Calculated properties

Formula & Space group & System & Method & Result \\
\hline
Ti$_3$TaP$_4$ & #5 & pressurized to 16 GPa & SCAN & density of states within about 0.2 eV of the Fermi level 0.796 states/eV per atom \\
SrBaNH & #8 & under biaxial strain of +2% in the (010) plane & r2SCAN & calculated smallest direct gap 2.204 eV \\
ZnGeSb$_2$ & #160 & - & r2SCAN & volume 28.7 Å³/atom \\
KScC₂O₆ & R3̄ & on the lattice of KTlC2O6 & r2SCAN & calculated smallest direct gap 4.475 eV \\